According to r2SCAN+rVV10, WONH(11-20) surface (P3m1, #156) has a surface energy σ of 3.03 J/m².

At the r2SCAN level, Ti<sub>3</sub>Sb(1 0 1) surface (Cmme, #67) shows a surface energy σ of 1.54 J/m².

According to r2SCAN+U+rVV10, the (0 1 0) face of Ba<sub>4</sub>Cu<sub>3</sub>O<sub>6</sub>(O<sub>2</sub>) (Cmcm, #63) has a surface energy σ of 0.52 J/m².

According to r2SCAN, AgInZrSe<sub>2</sub>S<sub>2</sub>(0 0 1) surface (Imma, #74) has a surface energy σ of 0.38 J/m².

According to r2SCAN, the (001) surface of K3AlO3 (C2/m) has a surface energy σ of 0.57 J/m².

According to r2SCAN, the (011) surface of CsCuS4 (P212121) has a surface energy σ of 0.17 J/m².

According to r2SCAN, Cs<sub>2</sub>TiTeS<sub>2</sub>(0 0 1) surface (Cmcm, #63) (remark: may be polar) has a surface energy σ of 0.63 J/m².

At the r2SCAN level, KTaP<sub>2</sub>(2 1 1) surface (I-42d, #122) (remark: perhaps lowered by a distortion) shows a surface energy σ of 0.57 J/m².

According to r2SCAN, Al<sub>3</sub>AsS<sub>3</sub>(1 0 0) surface (Cmc2<sub>1</sub>, #36) has a surface energy σ of 0.64 J/m².

According to r2SCAN, a (213)-oriented surface of tetragonal Cu2PtSiSe4 (I-42m) has a surface energy σ of 0.23 J/m².

At the r2SCAN level, Tm<sub>3</sub>Rh<sub>2</sub>Ge<sub>2</sub>(0 0 1) surface (Pbcm, #57) shows a surface energy σ of 1.48 J/m².

According to r2SCAN+rVV10, V<sub>2</sub>MoO<sub>8</sub>(1 3 1) surface (Cmm2, #35) (remark: may be polar) has a surface energy σ of 0.67 J/m².